formula  space group  theory  result
C24H10Br2F8N4  P-1  r2SCAN+rVV10  avg. Bader vol. (C) 9.4 Å³; avg. Bader vol. (H) 6.3 Å³; avg. Bader vol. (N) 14.5 Å³; avg. Bader vol. (Br) 32.5 Å³; avg. Bader vol. (F) 14.5 Å³
PtTlH2Cl8  No. 12  r2SCAN+rVV10  avg. Bader vol. (Tl) 25.0 Å³; avg. Bader vol. (Pt) 14.1 Å³; avg. Bader vol. (H) 3.0 Å³; avg. Bader vol. (Cl) 28.8 Å³
garnet W2Nd3Li3O12  -  r2SCAN  avg. Bader vol. (Li) 2.9 Å³; avg. Bader vol. (Nd) 15.9 Å³; avg. Bader vol. (W) 8.6 Å³; avg. Bader vol. (O) 14.2 Å³
MoHf2Mg  No. 123  r2SCAN  avg. Bader vol. (Mg) 8.8 Å³; avg. Bader vol. (Hf) 22.8 Å³; avg. Bader vol. (Mo) 25.9 Å³
SnBa3O  No. 74  r2SCAN+rVV10  avg. Bader vol. (Ba) 28.9 Å³; avg. Bader vol. (Sn) 57.6 Å³; avg. Bader vol. (O) 16.2 Å³
LaAsTe  No. 129  r2SCAN+rVV10  avg. Bader vol. (La) 21.5 Å³; avg. Bader vol. (As) 26.8 Å³; avg. Bader vol. (Te) 36.4 Å³
Bi4Ba3O12  No. 229  r2SCAN  avg. Bader vol. (Ba) 23.1 Å³; avg. Bader vol. (Bi) 13.6 Å³; avg. Bader vol. (O) 15.1 Å³
BiZnPt6  No. 123  r2SCAN  avg. Bader vol. (Pt) 17.2 Å³; avg. Bader vol. (Zn) 9.9 Å³; avg. Bader vol. (Bi) 16.3 Å³